Calculated properties

Q: What does r²SCAN+rVV10 give for tetragonal SmTe2 (samarium ditelluride) (No. 129)?
A: The ε2 at 3 eV excluding the intraband (Drude) term is 9.7 and the ε2 at 5 eV excluding the intraband (Drude) term is 12.

Task: estimate the DFT-r2SCAN result for orthorhombic Mg3Ni2Si3 (No. 63).
Answer: ε2 at 0.5 eV excluding the intraband (Drude) term 73, ε2 at 0.75 eV excluding the intraband (Drude) term 60, ε2 at 1 eV excluding the intraband (Drude) term 33, ε2 at 1.25 eV excluding the intraband (Drude) term 22, ε2 at 1.5 eV excluding the intraband (Drude) term 19 and ε2 at 2 eV excluding the intraband (Drude) term 17

Q: What does DFT-r2SCAN give for Sc3ZnC2 (P63/mmc)?
A: The ε2 at 3 eV excluding the intraband (Drude) term is 7.9 and the ε2 at 5 eV excluding the intraband (Drude) term is 5.3.

Task: estimate the DFT-r2SCAN result for orthorhombic NbW2Mo3 (No. 74).
Answer: ε2 at 0.5 eV excluding the intraband (Drude) term 30, ε2 at 0.75 eV excluding the intraband (Drude) term 22, ε2 at 1 eV excluding the intraband (Drude) term 29, ε2 at 1.25 eV excluding the intraband (Drude) term 33, ε2 at 1.5 eV excluding the intraband (Drude) term 33 and ε2 at 2 eV excluding the intraband (Drude) term 27

Task: estimate the DFT-r2SCAN result for Zr3PdPt2In3 (P-62m).
Answer: ε2 at 3 eV excluding the intraband (Drude) term 15 and ε2 at 5 eV excluding the intraband (Drude) term 11

Q: What does DFT-r2SCAN give for monoclinic La3Cu2In3 (No. 12)?
A: The ε2 at 0.5 eV excluding the intraband (Drude) term is 59, the ε2 at 0.75 eV excluding the intraband (Drude) term is 42, the ε2 at 1 eV excluding the intraband (Drude) term is 34, the ε2 at 1.25 eV excluding the intraband (Drude) term is 30, the ε2 at 1.5 eV excluding the intraband (Drude) term is 29 and the ε2 at 2 eV excluding the intraband (Drude) term is 21.

Task: estimate the DFT-r2SCAN result for tetragonal YCu8Zn4 (No. 139).
Answer: ε2 at 3 eV excluding the intraband (Drude) term 8.7 and ε2 at 5 eV excluding the intraband (Drude) term 5.7

Task: estimate the DFT-r2SCAN result for cubic VCoIrAl (No. 216).
Answer: ε2 at 3 eV excluding the intraband (Drude) term 23 and ε2 at 5 eV excluding the intraband (Drude) term 9.4

Task: estimate the DFT-r2SCAN result for Hf3Pd2ZnAl3 (P-62m).
Answer: ε2 at 0.5 eV excluding the intraband (Drude) term 57, ε2 at 0.75 eV excluding the intraband (Drude) term 55, ε2 at 1 eV excluding the intraband (Drude) term 40, ε2 at 1.25 eV excluding the intraband (Drude) term 35, ε2 at 1.5 eV excluding the intraband (Drude) term 30 and ε2 at 2 eV excluding the intraband (Drude) term 26

Q: What does DFT-r2SCAN give for cubic HfMoCo4 (No. 216)?
A: The ε2 at 0.5 eV excluding the intraband (Drude) term is 66, the ε2 at 0.75 eV excluding the intraband (Drude) term is 80, the ε2 at 1 eV excluding the intraband (Drude) term is 86, the ε2 at 1.25 eV excluding the intraband (Drude) term is 53, the ε2 at 1.5 eV excluding the intraband (Drude) term is 36 and the ε2 at 2 eV excluding the intraband (Drude) term is 29.

Task: estimate the DFT-r2SCAN result for Y2Ir2Ag (Immm).
Answer: ε2 at 3 eV excluding the intraband (Drude) term 17 and ε2 at 5 eV excluding the intraband (Drude) term 7.0

Q: What does DFT-r2SCAN give for orthorhombic PtCu5Zn6 (No. 71)?
A: The ε2 at 3 eV excluding the intraband (Drude) term is 9.5 and the ε2 at 5 eV excluding the intraband (Drude) term is 6.2.

Task: estimate the DFT-r2SCAN result for Hf2ZrSn (Cmcm).
Answer: ε2 at 3 eV excluding the intraband (Drude) term 12 and ε2 at 5 eV excluding the intraband (Drude) term 7.8

Task: estimate the r²SCAN+rVV10 result for BaCu2InSe4 (I-42m).
Answer: ε2 at 3 eV excluding the intraband (Drude) term 6.8 and ε2 at 5 eV excluding the intraband (Drude) term 7.6

Task: estimate the DFT-r2SCAN result for monoclinic AgAu2Sn8 (No. 12).
Answer: ε2 at 3 eV excluding the intraband (Drude) term 11 and ε2 at 5 eV excluding the intraband (Drude) term 3.1

Task: estimate the DFT-r2SCAN result for tetragonal Ru2AlGe (No. 123).
Answer: ε2 at 3 eV excluding the intraband (Drude) term 18 and ε2 at 5 eV excluding the intraband (Drude) term 7.3

Q: What does DFT-r2SCAN give for tetragonal CaInSn2 (No. 123)?
A: The ε2 at 0.5 eV excluding the intraband (Drude) term is 86, the ε2 at 0.75 eV excluding the intraband (Drude) term is 49, the ε2 at 1 eV excluding the intraband (Drude) term is 39, the ε2 at 1.25 eV excluding the intraband (Drude) term is 32, the ε2 at 1.5 eV excluding the intraband (Drude) term is 26 and the ε2 at 2 eV excluding the intraband (Drude) term is 17.

Q: What does DFT-r2SCAN give for tetragonal SrLaPd4Si4 (No. 123)?
A: The ε2 at 0.5 eV excluding the intraband (Drude) term is 52, the ε2 at 0.75 eV excluding the intraband (Drude) term is 37, the ε2 at 1 eV excluding the intraband (Drude) term is 27, the ε2 at 1.25 eV excluding the intraband (Drude) term is 17, the ε2 at 1.5 eV excluding the intraband (Drude) term is 15 and the ε2 at 2 eV excluding the intraband (Drude) term is 7.6.

Task: estimate the DFT-r2SCAN result for tetragonal TmB2C2 (No. 127).
Answer: ε2 at 3 eV excluding the intraband (Drude) term 4.3 and ε2 at 5 eV excluding the intraband (Drude) term 4.7

Task: estimate the DFT-r2SCAN result for rhombohedral Pd3PtIn4 (No. 146).
Answer: ε2 at 3 eV excluding the intraband (Drude) term 12 and ε2 at 5 eV excluding the intraband (Drude) term 6.7

Q: What does DFT-r2SCAN give for La12Ru3In2 (I4/mmm)?
A: The ε2 at 3 eV excluding the intraband (Drude) term is 13 and the ε2 at 5 eV excluding the intraband (Drude) term is 4.7.

Q: What does DFT-r2SCAN give for Sc4RuAl (F-43m)?
A: The ε2 at 3 eV excluding the intraband (Drude) term is 13 and the ε2 at 5 eV excluding the intraband (Drude) term is 6.5.

Q: What does DFT-r2SCAN give for orthorhombic RhCuAuZn (No. 47)?
A: The ε2 at 3 eV excluding the intraband (Drude) term is 15 and the ε2 at 5 eV excluding the intraband (Drude) term is 6.2.

Q: What does DFT-r2SCAN give for orthorhombic Ca3Ga2Ge2 (No. 71)?
A: The ε2 at 3 eV excluding the intraband (Drude) term is 16 and the ε2 at 5 eV excluding the intraband (Drude) term is 7.3.